Calculated properties

Compound; Space group; System; Method; Result; experiment
(110) Ag2Al4La3 surface; C2/m; 8.5 Å thick layer; GGA-PBEsol; surface energy 1.1 J/m²; -
indium monophosphide; P4_2/mnm; -; r2SCAN+D3(BJ); calculated smallest direct gap 1.245 eV; InP (zinc blende, F-43m): band gap = 1.34 eV (300 K)
La5YSb6; C2/m; (010) surface, 13.6 Å film; r²SCAN; density of states within about 0.2 eV of the Fermi level 0.139 states/eV per atom; -
SrMgZn; P4/nmm; -; GGA-PBEsol; bulk modulus 31 GPa; -
InTa4; C2/m; -; r²SCAN; shortest distance between two atoms 2.741 Å; -
Sn2Te3; Pnma; 2D form, 1-layer; HSE12; calculated band gap 0.6 eV; -
(010) AgLa2Mg4Pt surface; Amm2; 4.4 Å thick layer; HISS; calculated band gap 0.0 eV; -
Ca6HfS3Se5; Fmm2; -; HSE; "hole mass (harmonic mean over directions) 0.555 m_e; energy of mixing from Ca6HfS8 and Ca6HfSe8 in the Fm-3m structure 9.195 meV/atom"; -
LaPtAuAl2; -; (100) film, about 9 Å thick (on the ordered crystal's own axes), with Cd for the outermost Al; MGGAC; work function 3.9 eV; -
Ag3Au4Pd; -; slab cut parallel to the (100) plane, approximately 10 Å in thickness, {110}-oriented in the parent tetragonal frame, cadmium in place of the outermost silver; HSE; calculated band gap 0.0 eV; -
YAlN2; Pna21; Pb substituting for Y, 1 in 8; r²SCAN; substitution energy 5.3 eV; -
CuMnTe3Y; Cmcm; substitutional Ga impurity at the Mn site, on 1 of 6 sublattice sites; HSE; "net spin moment of the cell 24.18 μB; largest spin moment on one atom 4.505 μB"; -